First-principles data

B2Cu2S3Se (space group C2, No. 5), (20-1) facet, outermost layer S, subsurface B, from the bulk band edges by DFT-HSE06 => VBM depth below vacuum 6.09 eV
Y3CoAlS7 (space group P63), (11-20) surface, ending in Y over YS, from the bulk band edges by DFT-r2SCAN => VBM depth below vacuum 4.40 eV